crystal	theory	largest local d moment surviving at long times in the paramagnet [μB]	largest instantaneous d-shell moment m$_{inst}$ [μB]
cubic double perovskite Ba$_{2}$YMoO$_{6}$	PBEsol+DMFT	0.698	1.635